Computed values

Within GGA-PBEsol, AlGa2InP4 (I-4, tetragonal) (remark: without LO-TO splitting) is found to have an ω_max(Γ) of 419 1/cm.
Sn2Pt2S3Se5 (Pm) was studied in rev-vdW-DF2, where its calculated band gap equals 0.4 eV.